According to r²SCAN+rVV10, Fe substituting for Cr in Zr2CrZn in P4/mmm (1 in 8) has a DOS near EF (about ±0.4 eV) of 0.792 states/eV per atom, a spin polarisation near the Fermi level of -25.94 %, a M_tot per cell of 14.71 Bohr magnetons and a largest on-site spin moment of 2.911 Bohr magnetons.
At the AM05 level, Zn incorporated on the Pd sublattice in Ca4PdAg in #124 (on 1 of 4 sublattice sites) shows a DOS near EF (about ±0.4 eV) of 0.716 states/eV per atom.
At the DFT (LDA) level, a (11-20)-oriented surface of VMo2CrN4 in #156 (5.5 Å thick layer) (remark: doubtful: it includes the strain energy of another functional's geometry) shows a surface energy γ of 3.02 J m-2.
According to DFT-HSE06, a neutral Zr vacancy (site 5 of 5) in ScZr12Al3 in P4/mmm (32-atom cell, from the pure elements) (remark: doubtful: it includes the strain energy of another functional's geometry) has an E_form of 2.45 eV.
According to DFT-PBEsol, Cs5CuBi2 in #166 (remark: without LO-TO splitting) has a highest Γ-point phonon frequency of 215 cm⁻¹.
At the PBEsol+D3 level, KCdFBrCl in #6 (remark: doubtful) shows a directionally averaged hole effective mass (harmonic mean) of 1.278 m0.
At the PBEsol+SOC level, Ta2CrB6 in #191 shows a DOS near EF (about ±0.4 eV) of 0.382 states/eV per atom, a largest on-site spin moment of 1.846 Bohr magnetons and a maximum magnitude of the site-projected orbital moment of 0.006 Bohr magnetons.
At the DFT-HSE06 level, a (100)-oriented surface of Zr2TiGeO8 in #65 (9.9 Å thick layer) shows a surface energy γ of 1.00 J m-2.
According to DFT-r2SCAN, the (110) surface of ScBiSe in P4/nmm (5.4 Å film) has a WF of 3.41 eV.
At the BLYP level, a (001)-oriented surface of Ca3Mg2In2 in #71 (10.5 Å thick layer) shows a DOS near EF (about ±0.2 eV) of 0.667 states/eV per atom.
According to N12-SX, a (11-20)-oriented surface of FrPbCO3F in #187 (13.5 Å thick layer) (remark: doubtful: the cells may differ in a second way, such as a distortion that only some of them made, so their differences needn't come from the stated change) has a calculated lowest direct bandgap of 4.869 eV.
According to DFT-HSE06, a (001)-oriented surface of MgV5Ru6 in #71 (6.3 Å thick layer) has a DOS near EF (about ±0.2 eV) of 0.700 states/eV per atom.